Computed values

Calculations on a Ge atom (bonded to 1 F at 1.78 Å and 3 Ge at 2.45 to 2.46 Å; bonded to the added F; 0.7 Å into the Ge from the interface) at a Ge dangling bond (backed by three Ge) with added F (charge 0; 0.1 Å into the amorphous HfO2 from the interface) in a stack of HfO2 on (001) germanium with HSE06 hybrid DFT (remark: one small model of the interface; includes a wider rearrangement of the stack; atoms move off their sites) yield a ground-state intrinsic atomic orbital (IAO) charge on the germanium atom of 0.47 e.
Calculations on a Ge atom (bonded to 2 Si at 2.41 to 2.49 Å and 1 Ge at 2.47 Å; 2.0 Å from the defect's centre; 6.2 Å into the Si0.5Ge0.5 from the interface) at a Ge vacancy (charge -1; spin moment 1 μB; 4.9 Å into the Si0.5Ge0.5 from the interface) in a stack of fully strained Si0.5Ge0.5 epilayer on (001)-oriented silicon with HSE06 hybrid DFT (remark: one small model of the interface) yield a ground-state intrinsic atomic orbital (IAO) charge on the germanium atom of -0.19 e.